Calculations on TiVSi [P4/nmm, No. 129] (uniaxially strained by +1% along [100]) with N12 yield an electronic DOS in a window of about ±0.2 eV centered on the Fermi energy of 0.544 states/eV per atom, an energy relative to the unstrained structure of -0.001 meV/atom and a σ$_{uniaxial}$ (tensile > 0) of 0.010 GPa.
With optB86b-vdW, we obtain for ScZr$_2$N$_2$ [Immm, No. 71] an electronic DOS in a window of about ±0.2 eV centered on the Fermi energy of 0.556 states/eV per atom.
Calculations on ZrTiTa$_2$Mo$_6$ [Amm2, No. 38] (-1.5% (001) biaxial strain) with hybrid DFT (HSE06) yield an electronic DOS in a window of about ±0.2 eV centered on the Fermi energy of 0.665 states/eV per atom.
With HSE03, we obtain for ZrIrCuIn [F-43m] an electronic DOS in a window of about ±0.2 eV centered on the Fermi energy of 0.630 states/eV per atom, an avg. Fermi velocity v$_F$ of 4.222 10⁵ m/s, a G$_{VRH}$ of 46.57 GPa, an E$_{VRH}$ of 127.5 GPa, a second-order elastic constant C$_{11}$ of 193.9 GPa and a second-order elastic constant C$_{12}$ of 147.0 GPa.
Calculations on CaAgGa$_2$Si [Imm2, No. 44] (at the lattice parameters of CaCuGa$_2$Si) with hybrid DFT (HSE06) yield an electronic DOS in a window of about ±0.2 eV centered on the Fermi energy of 0.157 states/eV per atom.
With DFT (PBEsol), we obtain for LuAuGe [P6$_3$mc, No. 186] (ε = +2% along [1$\bar{1}$00], all other strain components zero) an electronic DOS in a window of about ±0.2 eV centered on the Fermi energy of 0.189 states/eV per atom, a ħω_p (directional average) of 1.737 eV, a direction-averaged resistivity scaling figure of merit (ρ$_{0λ}$) of 77.83 10⁻¹⁶ Ω m², an energy relative to the unstrained structure of 4.285 meV/atom and a σ$_{uniaxial}$ (tensile > 0) of 3.461 GPa.
With MS-B86bl, we obtain for IrRh [I4$_1$/amd, No. 141] an electronic DOS in a window of about ±0.2 eV centered on the Fermi energy of 0.987 states/eV per atom and an avg. Fermi velocity v$_F$ of 5.335 10⁵ m/s.
With OFR2, we obtain for SrLa$_2$Ga$_3$ [P4/mmm, No. 123] an electronic DOS in a window of about ±0.2 eV centered on the Fermi energy of 0.610 states/eV per atom.
With vdW-DF-cx, we obtain for TaMo4 [I4/mmm] an electronic DOS in a window of about ±0.2 eV centered on the Fermi energy of 0.443 states/eV per atom.
With rSCAN, we obtain for C5Ge2Si3 [Imm2] an electronic DOS in a window of about ±0.2 eV centered on the Fermi energy of 0.285 states/eV per atom.
With DFT (PBEsol), we obtain for NbCu$_2$ [I4/mmm, No. 139] (at the lattice parameters of NbPt$_2$) an electronic DOS in a window of about ±0.2 eV centered on the Fermi energy of 1.065 states/eV per atom and an avg. Fermi velocity v$_F$ of 2.775 10⁵ m/s.
Calculations on V$_2$S$_3$ [R$\bar{3}$c, No. 167] (under 4 GPa pressure) with optB88-vdW yield an electronic DOS in a window of about ±0.2 eV centered on the Fermi energy of 0.588 states/eV per atom.
Calculations on Ir$_2$ZnAl [Fm$\bar{3}$m, No. 225] with DFT (r2SCAN) yield an electronic DOS in a window of about ±0.2 eV centered on the Fermi energy of 0.230 states/eV per atom, an avg. Fermi velocity v$_F$ of 10.42 10⁵ m/s, a ħω_p (directional average) of 7.058 eV and a direction-averaged resistivity scaling figure of merit (ρ$_{0λ}$) of 10.71 10⁻¹⁶ Ω m².
With DFT (r2SCAN), we obtain for TiMo$_2$TaSi$_4$ [Pmm2, No. 25] (uniaxially strained by -1.5% along [010]) an electronic DOS in a window of about ±0.2 eV centered on the Fermi energy of 0.459 states/eV per atom, an energy relative to the unstrained structure of 2.831 meV/atom and a σ$_{uniaxial}$ (tensile > 0) of -3.499 GPa.
Calculations on Nb$_3$In [Cmmm, No. 65] with optB86b-vdW yield an electronic DOS in a window of about ±0.2 eV centered on the Fermi energy of 1.008 states/eV per atom and an avg. Fermi velocity v$_F$ of 4.190 10⁵ m/s.
With OFR2, we obtain for ZrVGa [P4/nmm, No. 129] (at the lattice parameters of ZrVSi) an electronic DOS in a window of about ±0.2 eV centered on the Fermi energy of 0.871 states/eV per atom.
With DFT (r2SCAN), we obtain for V4Mo [R-3m] an electronic DOS in a window of about ±0.2 eV centered on the Fermi energy of 1.378 states/eV per atom.
With DFT (PBEsol), we obtain for Mg$_6$Zn$_2$N [P4/mmm, No. 123] an electronic DOS in a window of about ±0.2 eV centered on the Fermi energy of 0.287 states/eV per atom, a G$_{VRH}$ of 41.10 GPa, an E$_{VRH}$ of 99.67 GPa, a second-order elastic constant C$_{11}$ of 102.0 GPa, a second-order elastic constant C$_{12}$ of 41.17 GPa and a second-order elastic constant C$_{13}$ of 36.84 GPa.
With r2SCAN+D3(BJ), we obtain for HfTa$_2$N [P4/nmm, No. 129] (under 2 GPa pressure) an electronic DOS in a window of about ±0.2 eV centered on the Fermi energy of 0.610 states/eV per atom.
Calculations on Sc$_3$ZnAl$_2$ [P4/mmm, No. 123] (-1.5% (110) biaxial strain) with hybrid DFT (HSE06) yield an electronic DOS in a window of about ±0.2 eV centered on the Fermi energy of 0.394 states/eV per atom, an energy relative to the unstrained structure of 5.529 meV/atom and an average of the two in-plane principal stresses (tension taken as positive) of -3.165 GPa.
Calculations on Ca$_3$Cd$_2$ [Immm, No. 71] with DFT (r2SCAN) yield an electronic DOS in a window of about ±0.2 eV centered on the Fermi energy of 0.770 states/eV per atom, a ħω_p (directional average) of 4.680 eV and a direction-averaged resistivity scaling figure of merit (ρ$_{0λ}$) of 14.40 10⁻¹⁶ Ω m².
With rVV10, we obtain for Sn$_2$NbTe$_6$ [C2/m, No. 12] an electronic DOS in a window of about ±0.2 eV centered on the Fermi energy of 0.593 states/eV per atom, a G$_{VRH}$ of 13.40 GPa, an E$_{VRH}$ of 35.70 GPa and a Poisson's ratio (Hill) of 0.332.
Calculations on delta-Pd$_2$Al$_3$ (under 1.5 GPa pressure) with DFT (r2SCAN) yield an electronic DOS in a window of about ±0.2 eV centered on the Fermi energy of 0.213 states/eV per atom.
Calculations on SrYGa$_2$ [Amm2, No. 38] with MS2 (remark: doubtful: the average over energy may be far from the value at the Fermi level itself, and can even change the other way) yield an electronic DOS in a window of about ±0.2 eV centered on the Fermi energy of 0.634 states/eV per atom.